## TiNiAl (P4122)
r2SCAN results
bulk modulus B0: 150 GPa

## PrFe2P2 (I4/mmm)
r2SCAN results
bulk modulus B0: 96 GPa